Task: estimate the TPSS result for SnTeO4 in No. 65 (remark: doubtful: it includes the strain energy of another functional's geometry).
Answer: formation energy -1.28 eV per atom